First-principles data

At the DFT (r2SCAN) level, a free-standing 2D crystal of W$_2$MoS$_3$Se$_3$ (uniaxial ΔL/L$_0$ = +2.4% along the in-plane direction orthogonal to a shortest lattice vector) shows an in-plane transverse strain of -0.499 %.
At the DFT (LDA) level, a free-standing 2D crystal of ZrSnTe$_4$ (uniaxial Δa/a$_0$ = +1.6%, with a the shortest lattice vector) shows an in-plane transverse strain of -0.395 %.